Simulation summary

r2SCAN+rVV10 run on Si(111), with one Cl on each top Si atom, etch step (*Si)3SiCl + HF(g) → (*Si)2SiClF + *SiH (HF breaking the Si-Si back bond), 1.15 nm² cell (remark: not checked against measurements) finished: adsorption energy of the reactant in the initial state, negative when bound = -0.17 eV
ωB97M-V//r2SCAN+rVV10 run on α-cristobalite SiO2(101) with 4.9 Q3 silanols (single Si-OH) per nm², reaction O-H* + Hf(MeCp)2Me(OMe) → O-Hf(MeCp)2(OMe)* + CH4 (first ligand exchange), 1.63 nm² cell (remark: not checked against measurements) finished: ΔE_ads before reaction (negative if bound) = -1.25 eV, ΔE_rxn from the separated reactants to the separated products = -2.58 eV, energy of the separated products relative to the separated reactants, at the best site found = -2.70 eV, pre-desorption reaction energy, from separated reactants to adsorbed products = -2.63 eV, desorption energy of the gaseous product = 0.05 eV